Crystal & Space group & Case & Functional & Result \\
\hline
Ag3 Pb1 Se4 & I$\bar{4}$2m & neutral vacancy on the Ag sublattice, Ag-rich & r2SCAN+rVV10 & formation energy 1.1 eV \\
Al2 Ge1 Mg1 N4 & I$\bar{4}$2m & P substituting for N & the study of a defect in HSE06 (on r2SCAN's structures) & defect's donor level by HSE06, below the conduction-band bottom 3.69 eV; defect's deepest level by HSE06, from the nearer band edge 1.03 eV \\